{"compound": "HfTiN", "space_group": "Cmmm", "method": "r2SCAN+SOC", "density of states within about 0.2 eV of the Fermi energy [states/eV per atom]": 0.425}
{"compound": "Li4SrSe2I2", "space_group": "P4/mmm", "system": "+2% uniaxial strain along [110]", "method": "DFT-PBEsol", "average Poisson strain [%]": -0.508}